Within SCAN+rVV10, Mg2CdZnS4 in P3m1 (P3m1 order with 30% unlike pairs) (remark: doubtful: it includes the strain energy of another functional's geometry) is found to have an E_f of -1.27 eV/atom.

Within PET-OMat-S+D3(BJ) (machine-learned potential), CIP in Pmmn is found to have an E_f of 0.87 eV/atom.

Within LAK, Hf4Pd2AgAu5 in I4mm (I4mm order with 40% unlike pairs) (remark: doubtful: it includes the strain energy of another functional's geometry) is found to have an E_f of -0.52 eV/atom.

InMnVBr6 in P312 was studied in mBEEF, where its E_f equals -1.13 eV/atom.

TiNb2C2 in P4/mbm was studied in PET-OMat-S (machine-learned potential), where its E_f equals -0.32 eV/atom.

Cs2AuAs in Cmcm was studied in HSE06, where its E_f equals -0.54 eV/atom.

Within MS-B86bl, B4N2AsSb in P-4m2 is found to have an E_f of 0.48 eV/atom.

Within PBEsol, BaAgBiS3 in P2_1/m is found to have an E_f of -0.93 eV/atom.

VSi2C3 in Cmc21 (Cmc21 order with 33% unlike pairs) was studied in r²SCAN, where its E_f equals -0.15 eV/atom.

Within PBEsol, V2MnGa in Ama2 is found to have an E_f of -0.29 eV/atom.

Within SevenNet-l3i5 (machine-learned potential), In3BP2Sb2 in Pm is found to have an E_f of 0.04 eV/atom.

Cu3NbSe3Te in R3m was studied in vdW-DF, where its E_f equals -0.42 eV/atom.